Simulation summary

Cd$_4$SSe$_3$ [R3m], under biaxial strain of +2% in the (0001) plane / DFT (LDA) (remark: without LO-TO splitting) / highest-frequency Γ mode without LO–TO splitting: 275 cm^-1
Zr$_3$In [P6$_3$/mmc] / HSE03 (remark: without LO-TO splitting) / highest-frequency Γ mode without LO–TO splitting: 205 cm^-1
MgTiPtZn [F-43m] / SOGGA11 (remark: without LO-TO splitting) / highest-frequency Γ mode without LO–TO splitting: 279 cm^-1
Ba$_2$GaSbO$_6$ [Fm-3m] / DFT-r2SCAN (remark: without LO-TO splitting) / highest-frequency Γ mode without LO–TO splitting: 720 cm^-1
TiRu$_4$Pt [F-43m], in the TiCo$_4$Pt lattice / DFT-r2SCAN (remark: without LO-TO splitting) / highest-frequency Γ mode without LO–TO splitting: 499 cm^-1
Al$_3$As$_2$Sb [P31m] / DFT-r2SCAN (remark: without LO-TO splitting) / highest-frequency Γ mode without LO–TO splitting: 362 cm^-1
Sc$_3$Pt$_2$Ga [P4/mmm] / DFT-PBEsol (remark: without LO-TO splitting) / highest-frequency Γ mode without LO–TO splitting: 287 cm^-1
LaZrNi2Ge2 [P-3m1] / SevenNet-0 (machine-learned potential) (remark: without LO-TO splitting) / highest-frequency Γ mode without LO–TO splitting: 206 cm^-1
PdPtH$_6$ [R-3], under biaxial strain of +1.6% in the (10-10) plane / SevenNet-l3i5 (machine-learned potential) (remark: without LO-TO splitting) / highest-frequency Γ mode without LO–TO splitting: 1661 cm^-1
LiLa$_2$AuO$_2$S$_2$ [P-4m2] / DFT-r2SCAN (remark: without LO-TO splitting) / highest-frequency Γ mode without LO–TO splitting: 466 cm^-1
CdZn$_4$O$_5$ [R3m], (0001) biaxial strain, ε$_∥$ = +3%, ε$_⊥$ = 0 / DFT-PBEsol (remark: without LO-TO splitting) / highest-frequency Γ mode without LO–TO splitting: 523 cm^-1
Co$_2$AlSi [Fm-3m] / DFT-r2SCAN (remark: without LO-TO splitting) / highest-frequency Γ mode without LO–TO splitting: 377 cm^-1